With r²SCAN+U, we obtain for Mg₂VO₄ [I4₁/amd, no. 141] an in-plane (ab) hole effective mass of 4.6 mₑ and a hole effective mass along c of 3.6 mₑ. With DFT-r2SCAN, we obtain for Ca3WO6 [C2/m] a mh* (23° from c*) of 5.8 mₑ, a hole mass 3° off [101̄] of 6.8 mₑ and an effective mass of holes in the b direction of 9.2 mₑ. Calculations on AlTi₂VO₆ [P1, no. 1] with r²SCAN+U yield a hole mass 6° off [101] of 5.2 mₑ, a hole mass 7° off the (010) normal of 7.7 mₑ and a hole mass 9° off [101̄] of 36 mₑ. Calculations on Na2NdAcTe4 [P2/m] with r²SCAN+rVV10 yield a hole effective mass along a* of 0.47 mₑ, a hole effective mass along c of 1.7 mₑ and an effective mass of holes in the b direction of 1.7 mₑ. With r²SCAN+rVV10, we obtain for TlReO₂F₄ [P4̄2₁m, no. 113] an in-plane (ab) hole effective mass of 2.8 mₑ and a hole effective mass along c of 43 mₑ. Calculations on TlV2O4(IO3)3 [Ima2] with DFT-r2SCAN yield a hole effective mass along c of 0.75 mₑ, a hole effective mass along a of 9.2 mₑ and an effective mass of holes in the b direction of 13 mₑ. With r²SCAN+rVV10, we obtain for Rb2YPuSe4 [P2/m] an effective mass of holes in the b direction of 0.31 mₑ, a m* of holes at 7° from the a-axis of 1.2 mₑ and a mh* (7° from c*) of 6.2 mₑ. Calculations on ScTaRh2Bi2 [Pmn21] with DFT-r2SCAN yield a hole effective mass along a of 0.29 mₑ, a hole effective mass along c of 0.62 mₑ and an effective mass of holes in the b direction of 20 mₑ.